MnPTe3, Si substituting for P in a sheet, 1 in 6 by DFT-PBE -> mean density of states in a window of roughly ±0.4 eV centred on E_F 0.466 states/eV per atom, electron spin polarization in an energy window around E_F 36.69 %, total magnetic moment per cell 25.16 μ_B, maximum atom-resolved spin moment 3.924 μ_B
SrPtAs (strontium platinum arsenide) (space group P63/mmc), Ge_As, 1/8 substitution by AM05 -> mean density of states in a window of roughly ±0.4 eV centred on E_F 0.532 states/eV per atom